Calculated properties

r2SCAN meta-GGA predicts that rhombohedral La9AlGe3S21 (R3) has an average La Bader charge of 1.96 e, an average Al Bader charge of 2.32 e, an average Ge Bader charge of 1.44 e and an average S Bader charge of -1.16 e.

r2SCAN meta-GGA gives monoclinic Ba2Co5P4 (C2/m) an average Ba Bader charge of 1.25 e, an average Co Bader charge of 0.11 e and an average P Bader charge of -0.76 e.